1. α-cristobalite SiO2(101) surface with 4.9 single silanol groups/nm², reaction O-GaMe2* + H → O-GaMe(CH2)* + H2 (hydrogen abstraction by a radical; following O-H* + GaMe3 → O-GaMe2* + CH4; the grafted Ga is bonded to one O and one OH of the surface), calculated in a cell of 1.63 square nanometers: RPBE//r2SCAN+rVV10 (remark: not checked against measurements; no other adsorption site was searched) adsorption energy E_ads of the reactant (negative = exothermic) 0.04 eV
2. hydrogen-covered silicon (111) surface, reaction SiCl2(g) + H* → SiHCl2* (insertion in a surface bond) at a surface Si atom, cell cross-section 1.15 nm² parallel to the surface: HSE06-D3(BJ)//r2SCAN+rVV10 (remark: not checked against measurements) E_ads before reaction (negative = bound) -0.56 eV, reaction energy relative to the separated reactants -2.10 eV
3. clean Ga-adatom GaN(000-1)-(2×2) surface, reaction CH4(g) → CH3* + H* (dissociative adsorption; CH3 goes to the Ga adatom and H to the N rest atom) at an adatom and the nearest rest atom (bare Ga and bare N), cell cross-section 1.05 nm² parallel to the surface: r2SCAN+rVV10 (remark: not checked against measurements) E_ads before reaction (negative = bound) -0.19 eV, reaction energy relative to the separated reactants -2.55 eV
4. Si0.5Ge0.5(100)-(2×1), with one H on each dimer atom, etch step H2O2(g) → H2O (near the surface, with no covalent bond to it) + O (on its neighbour Ge and the site's own Si), with the surface's Ge-Si parted (the first reaction of H2O2 near the Si-Ge dimer bond of (*Ge)2(*GeH)SiH), at a site where one Si atom starts bonded to H at 1.49, Ge at 2.38, Ge at 2.39, Ge at 2.44 Å, 1.22 nm² cell: RPBE//r2SCAN+rVV10 (remark: not checked against measurements; one random arrangement of the alloy) E_ads before reaction (negative = bound) 0.10 eV, reaction energy from the separated reactants to the product -3.27 eV